First-principles data

- Hf1 Mo2 O8 Ti1 (P2/m), under uniaxial strain of +0.5% in the [001] direction: r²SCAN density of states within about 0.4 eV of the Fermi level 0.303 states/eV per atom, spin polarisation near the Fermi level 99.37 %, largest spin moment on one atom 1.050 μB, energy relative to the unstrained cell 0.125 meV/atom, uniaxial stress, positive in tension 0.706 GPa
- Ag1 Br1 In1 P1 (P2/m): DFT-LDA density of states within about 0.4 eV of the Fermi level 0.290 states/eV per atom
- Al3 C5 Hf3 (P63/mmc): GGA-PBE density of states within about 0.4 eV of the Fermi level 0.079 states/eV per atom
- Cr1 N4 Nb1 W2 (P3m1), (0001) in-plane biaxial strain of +2%: r2SCAN+rVV10 density of states within about 0.4 eV of the Fermi level 0.495 states/eV per atom, energy relative to the unstrained cell 17.68 meV/atom, mean in-plane stress, positive in tension 13.83 GPa
- Zr6NbN7 (R-3m), -1% biaxial strain in the (0001) plane: GGA-PBEsol density of states within about 0.4 eV of the Fermi level 0.329 states/eV per atom, energy relative to the unstrained cell 3.286 meV/atom, mean in-plane stress, positive in tension -4.648 GPa
- Re2 S7 Se1 Sn2 (Pm): DFT-LDA density of states within about 0.4 eV of the Fermi level 0.369 states/eV per atom
- C3 Nb1 Ta1 Ti1 (P-3m1), ordered, space group P-3m1, 33% unlike pairs: GGA-PBE density of states within about 0.4 eV of the Fermi level 0.323 states/eV per atom
- As6 B5 In1 (Amm2), under 1.5 GPa: RPBE density of states within about 0.4 eV of the Fermi level 0.098 states/eV per atom
- Co9 Nb1 Ta1 Ti1 (Amm2), uniaxial [001] strain of -4.5%, laterally clamped: GGA-PBE (remark: doubtful: the average over energy may be far from the value at the Fermi level itself, and can even change the other way) density of states within about 0.4 eV of the Fermi level 1.142 states/eV per atom
- Pd1 Pt1 Si2 (Pmc21): GGA-PBE density of states within about 0.4 eV of the Fermi level 0.260 states/eV per atom, energy relative to the P21/m order 12.52 meV/atom
- Co1 Fe2 Ni1 (P4/mmm), under 2.5 GPa: GGA-PBEsol density of states within about 0.4 eV of the Fermi level 1.076 states/eV per atom, spin polarisation near the Fermi level -67.51 %, largest spin moment on one atom 2.705 μB
- Mo1 O6 Te1 (P21/m): DFT-LDA (remark: doubtful) density of states within about 0.4 eV of the Fermi level 0.152 states/eV per atom